Simulation summary

1. transfer of one chlorine atom from CoCl2* to the surface, leaving CoCl*, on CoAl(110) (Al/Co-terminated, 5.5 preadsorbed C2H5/nm²), 0.91 nm² cell: rev-vdW-DF2 (remark: the saddle has no imaginary mode on a rigid slab; the layer rearranges into a higher form than its reference, and a lower one may exist; the search may have missed a lower arrangement of the layer) transition-state Co–Cl bond length for the bond being broken 2.71 Å, net Bader charge on the adsorbate in the activated complex -1.42 e, ZPE correction to the forward barrier -0.01 eV